Q: What does r²SCAN ΔSCF on r²SCAN+rVV10 geometries give for a C atom (in C3NiO3; bonded to O and Ni, and to Ni of the surface) of reacted Ni(CO)4 (split into C3NiO3 (on Ni and Si) and CO (on Ni)) on NiSi(010) (clean surface, Pnma indexing, b = shortest axis) (coverage = 0.89/nm2) (remark: not checked against measurements; the thin slab distorts; the surface is metastable, as it has a lower form; other products may be lower)?
A: The ΔBE(C 1s) vs. C bonded to O and Ni in Ni(CO)4(g), bare-surface work function added is -3.22 eV, the initial-state part of the C 1s shift (relative to C bonded to O and Ni in gaseous Ni(CO)4, after adding the adsorbate-free surface's work function) is 0.02 eV and the final-state (screening) part of the C 1s shift (relative to C bonded to O and Ni in gaseous Ni(CO)4, after adding the adsorbate-free surface's work function) is -3.24 eV.